Calculations on tetragonal InGaP2 (100) [zincblende (110)] covered by rock-salt HoS (100) with r2SCAN+rVV10 yield a minimum interfacial distance of 2.76 angstrom and a potential step due to the interface dipole of -2.64 eV.
Calculations on the antimonene/In2Se3-up vdW heterojunction with r2SCAN+rVV10 with HSE06 band edges (remark: unreliable, as it has next to no gap; this method failed a lab check: barrier for holes) yield a VBO (In2Se3-up relative to antimonene) of -1.43 eV.
Calculations on Fm-3m Au(111) on Fm-3m Li2Se(111) with r2SCAN+rVV10 yield a minimum interfacial distance of 2.63 angstrom and a potential step due to the interface dipole of 1.61 eV.
Calculations on C49 HfSi2 (space group Cmcm) with r2SCAN yield a total magnetic moment per atom of 0.00 μ_B/atom.
Calculations on orthorhombic LiC (011)/ferroelectric orthorhombic ZrO2 (100) with r2SCAN+rVV10 with HSE06 band edges yield a VBO (LiC relative to ZrO2) of 0.820 eV and a CBO (LiC relative to ZrO2) of -0.0372 eV.
Calculations on the Si0.7Sc0.3O1.59N0.18–GaN interface with dielectric-dependent PBE0 (remark: a learned potential made the glass) yield a computed insulator bandgap E_g of 7.62 eV.
Calculations on TaC on Ge(111) with r2SCAN yield an interfacial energy per unit area (γ_int) of 1.30 J/m².
With r2SCAN+rVV10, we obtain for bcc Ta (110) covered by hexagonal TaSi2 (0001), fit 3 a work of separation per unit area of 5.25 J/m², a minimum interfacial distance of 2.62 angstrom and a work function of TaSi2 minus that of Ta of -0.757 eV.
With HSE06 + SOC, we obtain for an In0.125Al0.4375Ga0.4375As0.8125P0.1875/Ge heterostructure, (110) orientation, at the in-plane lattice constant of Ge a VBO (In0.125Al0.4375Ga0.4375As0.8125P0.1875 relative to Ge) of -0.892 eV, a computed band gap of In0.125Al0.4375Ga0.4375As0.8125P0.1875 of 1.90 eV and a computed band gap of Ge of 0.716 eV.
With r2SCAN+rVV10, we obtain for P4/mmm NbRu(110) on Cmcm HfTe5(021) a work of separation per unit area of 2.29 J/m², a minimum interfacial distance of 2.64 angstrom and a work function of NbRu minus that of HfTe5 of -0.0677 eV.
With r2SCAN+rVV10 with HSE06 band edges, we obtain for the rhombohedral NiS (10-11)/tetragonal La2Pd2O5 (110) interface (remark: this method failed a lab check: a barrier's change between two metals on one substrate) an n-type Schottky barrier height of 1.38 eV and a p-type Schottky barrier height of 1.48 eV.
With r2SCAN+rVV10, we obtain for tetragonal BaZrN2 (001) covered by fcc Cu (100) (remark: this method failed a lab check: work of separation) a work of separation per unit area of 1.01 J/m².
With r2SCAN+rVV10 with HSE06 band edges, we obtain for R-3m SrCN2(01-12) on R-3m AgScO2(0001) a VBO (SrCN2 relative to AgScO2) of -0.991 eV and a CBO (SrCN2 relative to AgScO2) of -0.105 eV.
Calculations on anti-ThCr2Si2-type Gd2BiO2 (101) covered by hexagonal Pd2Si (11-21) with r2SCAN+rVV10 yield a work of separation per unit area of 1.41 J/m², a minimum interfacial distance of 1.74 angstrom and a work function of Pd2Si minus that of Gd2BiO2 of 1.32 eV.
Calculations on tetragonal BaTe2 (101) covered by cubic TbHg (100) with r2SCAN+rVV10 (remark: this method failed a lab check: work of separation) yield a work of separation per unit area of 2.58 J/m².
Calculations on P63/mmc Co(0001) on F-43m AlP(111)A with r2SCAN+rVV10 yield a minimum interfacial distance of 2.27 angstrom and a potential step due to the interface dipole of 0.945 eV.
With r2SCAN+rVV10 with HSE06 band edges, we obtain for the InSe/HfS3 vdW heterojunction a CBO (InSe relative to HfS3) of 0.529 eV.
Calculations on cubic InAs (100) covered by cubic MnO (100) with r2SCAN+rVV10 yield a work of separation per unit area of 0.841 J/m², a minimum interfacial distance of 2.25 angstrom and a potential step due to the interface dipole of -0.719 eV.
With r2SCAN+rVV10, we obtain for hexagonal BeO (10-10) covered by monoclinic ScTaO4 (010) a work of separation per unit area of 0.957 J/m², a minimum interfacial distance of 1.73 angstrom and a potential step due to the interface dipole of -1.02 eV.
Calculations on trigonal SrMg2N2 (0001) covered by cubic Ar (111) with r2SCAN+rVV10 yield a work of separation per unit area of 0.137 J/m², a minimum interfacial distance of 3.17 angstrom and a potential step due to the interface dipole of -0.748 eV.
Calculations on cubic BaO (100)/rhombohedral Ba3W2O9 (01-12) with r2SCAN+rVV10 with HSE06 band edges yield a VBO (BaO relative to Ba3W2O9) of 2.17 eV and a CBO (BaO relative to Ba3W2O9) of 0.471 eV.
Calculations on monoclinic Al2O3 (100) covered by bcc Ta (110) with r2SCAN+rVV10 (remark: this method failed a lab check: work of separation) yield a work of separation per unit area of 1.41 J/m².
Calculations on hexagonal BN (0001) covered by hexagonal Ni3N (0001) with r2SCAN+rVV10 yield a minimum interfacial distance of 3.06 angstrom and a potential step due to the interface dipole of 1.07 eV.
Calculations on Fm-3m Ag(110) on R-3m RbSmS2(10-14) with r2SCAN+rVV10 (remark: this method failed a lab check: work of separation) yield a work of separation per unit area of 0.986 J/m².